Simulation summary

According to r2SCAN+rVV10, monoclinic Cs3SmP2S8 in #14 has an average partial charge on cesium by Bader partitioning of 0.83 e, an average partial charge on samarium by Bader partitioning of 1.97 e, an average partial charge on phosphorus by Bader partitioning of 1.62 e and an average partial charge on sulfur by Bader partitioning of -0.96 e. At the r2SCAN meta-GGA level, triclinic Fe3Al3Si2 in #2 shows a second-order elastic constant C44 of 103 GPa, a second-order elastic constant C55 of 89.9 GPa, a second-order elastic constant C66 of 101 GPa, a second-order elastic constant C14 of 6.0 GPa, a second-order elastic constant C15 of 13.4 GPa and a second-order elastic constant C16 of -18.5 GPa. According to r2SCAN + spin-orbit coupling, monoclinic KLiP2O6 in #15 has a spin-splitting energy ΔE (VB) of 0.00 meV, an α (VB spin splitting) of 0.00 eV Å, a conduction-band spin splitting of 0.00 meV and a k-linear conduction-band spin-splitting coefficient of 0.00 eV Å. At the r2SCAN meta-GGA level, Sc3Ru2Rh in P4/mmm shows a real dielectric function ε1(633 nm) of 2.3 and an imaginary part of the dielectric constant at a wavelength of 633 nm of 10. At the r2SCAN+U level, KFe3(HPO4)2(H2PO4)F2 in C2/c shows a mean Bader atomic volume of potassium of 20.3 Å^3, a mean Bader atomic volume of iron of 9.9 Å^3, a mean Bader atomic volume of hydrogen of 1.4 Å^3, a mean Bader atomic volume of phosphorus of 2.8 Å^3, a mean Bader atomic volume of oxygen of 15.9 Å^3 and a mean Bader atomic volume of fluorine of 12.9 Å^3. At the r2SCAN meta-GGA level, YPd15Bi4 in P4/mmm shows a volume-normalised absorption cross-section of a small spherical particle in water over 400–700 nm of 13 μm²/μm³ and a volume-normalised absorption cross-section of a small spherical particle in water over 700–1350 nm of 4.2 μm²/μm³. According to r2SCAN meta-GGA, rhombohedral LaFeSi2 in #166 has a Vzz(Si) of 0.83 ×10²¹ V/m² and a ηQ(Si) of 0.08. At the r2SCAN+rVV10 level, triclinic C7H12Cl2O in #2 shows a calculated direct band gap of 4.18 eV.